Formula & Theory & Remark & top zone-centre optical mode [cm⁻¹] \\
\hline
aurostibite (AuSb2) & PET-OMAD-S (machine-learned potential) & without LO-TO splitting & 158 \\